Within GLLB-SC, ferroelectric LiNbO3 (+3% biaxial strain in the (0001) plane) is found to have a computed smallest direct gap of 5.951 eV. Experiment gives unstrained LiNbO3 (R3c) a smallest direct gap of 3.9 eV (single crystal, 298 K, direct transition). Within GGA-PBEsol, Hf2Au3In3 (Amm2) is found to have a D(E) averaged from about 0.2 eV below to about 0.2 eV above E_F of 0.498 states/eV per atom. Within LDA, Cd2HgF6 (P-3m1) (+3% biaxial strain in the (0001) plane) (remark: doubtful) is found to have a direction-averaged hole mass m_h (harmonic mean) of 8.486 mₑ. Within GGA-PBE, AgCrS2 (#160) is found to have an enthalpy of formation of -0.5 eV atom⁻¹. Within HSE06@PBE, Au2AsPO8 (C2) is found to have a computed smallest direct gap of 3.533 eV. ordered Hf0.5Zr0.5Si0.5Ge0.5 (#6) was studied in GGA-PBEsol, where its density equals 8.803 g/cm3, its nearest-neighbor distance averaged over all atoms equals 2.602 angstrom, its unit-cell parameter a equals 5.293 angstrom, its lattice constant b equals 3.771 angstrom, its lattice constant c equals 7.474 angstrom and its angle between the a and c axes of the conventional cell equals 110.5 °. Within GGA-PBEsol, AlAsGaN (#156) (on the lattice of GaAlNP) is found to have a nearest-neighbor distance averaged over all atoms of 2.023 angstrom and an average distance from the As site to its 4 nearest neighbors of 2.324 angstrom. AlNi6Pd (#123) was studied in GGA-PBEsol, where its enthalpy of formation equals -0.2 eV atom⁻¹. ordered InP0.25Sb0.75 (#115) was studied in GGA-PBEsol, where its unit-cell parameter a equals 4.503 angstrom, its lattice constant c equals 12.70 angstrom, its density equals 5.519 g/cm3 and its nearest-neighbor distance averaged over all atoms equals 2.734 angstrom. Within revTPSS, MoTi (#123) is found to have a D(E) averaged from about 0.2 eV below to about 0.2 eV above E_F of 1.239 states/eV per atom, a Fermi velocity averaged over the Fermi surface of 4.120 10⁵ m/s, a spin polarization around the Fermi energy of -5.69 % and a largest local spin magnetic moment μ_spin of 0.239 Bohr magnetons. CPbY3 (#221) was studied in GGA-PBE, where its isotropically averaged Drude plasma energy equals 3.143 eV, its directionally averaged resistivity–mean free path product equals 21.87 10⁻¹⁶ Ω m², its Poisson's ratio (Hill) equals 0.196, its longitudinal wave velocity of the polycrystalline aggregate equals 4.807 km/s, its transverse elastic wave velocity in the polycrystal equals 2.955 km/s and its Debye temperature (elastic) equals 337.6 K. Within r²SCAN, S2SeZn3 (#8) is found to have a density of 4.558 g/cm3, a nearest-neighbor distance averaged over all atoms of 2.354 angstrom, a unit-cell parameter a of 14.36 angstrom, a lattice constant b of 3.871 angstrom, a lattice constant c of 9.237 angstrom and an angle between the a and c axes of the conventional cell of 105.7 °.